{"compound": "InKSe", "space_group": "Cmcm", "system": "neutral selenium vacancy (VSe)", "method": "r2SCAN+rVV10 with the RPA's correction", "V_Se formation energy (RPA-corrected) [eV]": 3.20}